| compound | system | theory | remark | result |
|---|---|---|---|---|
| gaseous CuCp(N2) | name: (cyclopentadienyl)(dinitrogen)copper | ωB97M-V//ωB97X-D3(BJ) | not checked against measurements | IP_vert 7.73 eV |
| gaseous Ca(allyl) | name: (allyl)calcium | CCSD(T)//ωB97X-D3(BJ) | not checked against measurements | IP_vert 5.39 eV; first adiabatic ionization energy 5.31 eV; vertical first electron affinity 0.84 eV; adiabatic EA 0.92 eV; vertical detachment energy (VDE) of the anion 0.97 eV |
| gaseous Mn(CO)4 | name: tetracarbonylmanganese | PBE0-D3(BJ)//ωB97X-D3(BJ) | not checked against measurements; a ground state's spin is unsure | IP_vert 7.46 eV; vertical first electron affinity 1.62 eV |
| gaseous CoCl2(PH3) | name: dichloro(phosphine)cobalt | PBE0-D3(BJ)//ωB97X-D3(BJ) | not checked against measurements | IP_vert 9.22 eV; vertical first electron affinity 1.78 eV; adiabatic EA 2.05 eV; vertical detachment energy (VDE) of the anion 2.37 eV |
| gaseous V(CF3)Cl3 | name: trichloro(trifluoromethyl)vanadium | r²SCAN-D4//ωB97X-D3(BJ) | not checked against measurements | IP_vert 9.11 eV; first adiabatic ionization energy 8.96 eV; vertical first electron affinity 3.12 eV; adiabatic EA 3.67 eV; vertical detachment energy (VDE) of the anion 4.04 eV |
| gaseous Nb(O)H3 | name: trihydridooxoniobium | B2GP-PLYP-D3(BJ)//ωB97X-D3(BJ) | not checked against measurements | IP_vert 11.48 eV; AIE (cation rearranges) 8.25 eV; vertical first electron affinity 0.98 eV; adiabatic EA 1.43 eV; vertical detachment energy (VDE) of the anion 1.71 eV |
| gaseous CMe2 | name: dimethylcarbon | PBE0-D3(BJ)//ωB97X-D3(BJ) | not checked against measurements; a ground state's spin is unsure | IP_vert 8.09 eV; first adiabatic ionization energy 7.29 eV |
| gaseous Ru(allyl)Br(CO)3 | name: (allyl)bromotricarbonylruthenium | ωB97M-V//ωB97X-D3(BJ) | not checked against measurements | IP_vert 8.82 eV; first adiabatic ionization energy 8.28 eV; electron affinity (adiabatic, anion rearranged) 1.07 eV; vertical detachment energy (VDE) of the structurally rearranged anion 2.66 eV |
| gaseous NbF5(AsH3) | name: (arsine)pentafluoroniobium | r²SCAN-D4//ωB97X-D3(BJ) | not checked against measurements | IP_vert 11.23 eV; adiabatic ionisation energy (cation relaxes to weakly associated fragments) 9.50 eV; vertical first electron affinity 0.66 eV; adiabatic EA 1.45 eV; vertical detachment energy (VDE) of the anion 1.98 eV |
| gaseous NF3 | name: nitrogen trifluoride | B2GP-PLYP-D3(BJ)//ωB97X-D3(BJ) | - | IP_vert 13.59 eV |
| gaseous TaS | name: tantalum monosulfide | ωB97M-V//ωB97X-D3(BJ) | not checked against measurements; a ground state's spin is unsure | IP_vert 7.65 eV; first adiabatic ionization energy 7.63 eV |
| gaseous BMe(OH) | name: hydroxo(methyl)boron | ωB97M-V//ωB97X-D3(BJ) | not checked against measurements | IP_vert 7.58 eV; first adiabatic ionization energy 6.03 eV; adiabatic EA 0.19 eV; vertical detachment energy (VDE) of the anion 0.43 eV |